Calculated properties

DFT-r2SCAN gives O vacancy in the vicinity of the a-InGaZnO₄/a-SiO₂ interface (layer: amorphous InGaZnO₄, distance from interface 1: 5.4 Å, bonded atoms: 2 Ga + 1 In + 1 Zn) (remark: one site in one model; shallow levels aren't counted; a lower structure may be missing) a charge state stable throughout the band gap of amorphous InGaZnO₄ of 2 e.